According to GGA-PBE, a sheet of WTe2 has a work function Φ of 4.44 eV. At the GGA-PBE level, HfTi2N3 (Immm) shows a cell volume per atom of 10.4 A^3/atom. According to MS2, a sheet of Sn3H (outermost H replaced by Br) has a work function Φ of 5.81 eV. At the MACE-MPA-0+D3(BJ) (machine-learned potential) level, Ag3In2BiO6 (C2/m) shows a cell volume per atom of 16.1 A^3/atom. According to PBEsol+D3, a sheet of PbSnI4 (P2/m) (N = 3 layers) has an ionization potential of 5.90 eV. At the r²SCAN level, a neutral As-on-P antisite in In3P2As (Imm2) (30-atom cell) shows a theoretical widest DOS gap near the Fermi level EF of 0.736 eV and a theoretical energy gap between occupied and unoccupied states of 0.736 eV. At the GGA-PBEsol level, a neutral missing carbon atom in MgCu2ZrC2 (P4/mmm) (periodic cell with 24 atoms) shows a density of states N(E) averaged over approximately EF ± 0.4 eV of 0.503 states/eV per atom. According to GGA-PBEsol, BaPbTi2O6 (I4mm) has a cell parameter a of 5.544 Å and a cell length c of 8.201 Å. According to r²SCAN, a (110)-oriented MnFe2Ni3 surface (Pmmm) (4.0 Å slab) (remark: doubtful: it includes the strain energy of another functional's geometry) has a surface energy per unit area of 1.98 J/m². At the r²SCAN level, a (11-20)-oriented GaAlAsSb surface (P3m1) (4.2 Å slab) shows an ionization potential of 5.64 eV. According to GGA-PBEsol, a neutral C interstitial in MnP-type FeP (Pnma) (32-atom cell, Fe-rich) has a formation energy of 3.79 eV. At the GGA-PBEsol level, LiAlS2 (P3m1) shows a cell parameter a of 3.766 Å and a cell length c of 6.417 Å. According to GGA-PBEsol, a neutral missing tin atom in Pb2SnS3 (P-3m1) (periodic cell with 24 atoms) has an average displacement of first-nearest-neighbor atoms away from the defect site of 0.054 Å and a max. displacement of host atoms of 0.071 Å. According to PET-OMat-S (machine-learned potential), Cd2Zn3S3Te2 (R3m) has a K0 of 48 GPa. According to GGA-PBEsol, a sheet of PbTiBr6 (R3) (N = 2 layers) (remark: doubtful) has an ionization potential of 6.87 eV. At the GGA-PBEsol level, a tin-on-tantalum substitution (site 1 of 2) in LiAgTa2O6 (R3) (substituted fraction x = 1/8) shows a cell parameter a of 5.342 Å, a cell length c of 13.88 Å, an average bond length at the dopant site (6 nearest neighbors) of 2.060 Å and a relative change in volume per atom of 0.175 %. According to GGA-PBEsol, the (100) surface of monoclinic CoGe (C2/m) (5.7 Å film) has a ⟨dNN⟩ of 2.342 Å, a film thickness (nucleus to nucleus) of 4.347 Å and a minimum nearest-neighbour distance of 2.283 Å. At the vdW-DF-cx level, a (111) slab of isoferroplatinum (Pt3Fe) (6.7 Å slab) (remark: not the ground state) shows a density of states N(E) averaged over approximately EF ± 0.2 eV of 1.028 states/eV per atom, a spin polarisation of the electronic states near the Fermi level of -31.24 % and a maximum spin magnetic moment on a single atom of 3.239 μ_B. According to GGA-PBEsol, a (100)-oriented HfZrTi2N2 surface (Cmmm) (3.5 Å slab) has a theoretical Eg of 0.00 eV. Experiment gives Ni (Fm-3m) a mean surface energy of 1.86 J/m² (in ultra high vacuum or helium). According to GGA-PBE, the (0001) surface of hcp Ni (P63/mmc) (6.0 Å film) (remark: doubtful: it includes the strain energy of another functional's geometry) has a surface energy per unit area of 1.83 J/m². According to r²SCAN, the (110) surface of RuNiGe2 (P4/mmm) (4.3 Å film) has a density of states N(E) averaged over approximately EF ± 0.2 eV of 0.585 states/eV per atom. According to PET-MAD-S 1.6 (machine-learned potential), half-Heusler ScAuSn (F-43m) has a formation enthalpy of -0.84 eV atom⁻¹. According to GGA-PBE, a (11-20) film of LiGaTe2 (thickness ≈ 11 Å, indices referred to the ordered cell, Se substituted for the outermost Te) has a CBM depth below vacuum of 4.49 eV. Measurements on TiO2 (rutile, P42/mnm) find a mean surface energy of 2.2 J/m² (anhydrous surface). At the Buckingham (force field) level, a (10-11)-oriented TiO2 surface (P3221) (7.8 Å slab) shows a surface energy per unit area of 0.36 J/m².